DFT results

Crystal  Space group  System  Theory  Result
Hf2SSeTe2  P3m1, No. 156  -  optB88-vdW  average DOS within approximately ±0.2 eV of the Fermi level 0.145 states/eV per atom; G_VRH 20.28 GPa; VRH-averaged elastic modulus E 50.35 GPa; C11 101.9 GPa; C12 22.16 GPa; C13 11.73 GPa
Ti-Cu-Sn compound TiCu2Sn  P4/mmm, No. 123  in the TiCu2Ge lattice  vdW-DF-cx  average DOS within approximately ±0.2 eV of the Fermi level 0.646 states/eV per atom; mean Fermi velocity ⟨v_F⟩ 3.426 10⁵ m/s
zirconium niobium arsenide (ZrNbAs)  I4/mmm, No. 139  biaxially strained by +1.6% in the (001) plane  HISS  average DOS within approximately ±0.2 eV of the Fermi level 0.437 states/eV per atom; strain-induced change in total energy 10.14 meV/atom; avg. in-plane stress (+ = tension) 5.239 GPa
Mo-Cd compound MoCd4  Im-3m, No. 229  -  HISS  average DOS within approximately ±0.2 eV of the Fermi level 0.231 states/eV per atom; spin polarisation near the Fermi level -98.95 %; G_VRH 18.61 GPa; VRH-averaged elastic modulus E 48.62 GPa; C11 51.27 GPa; C12 37.03 GPa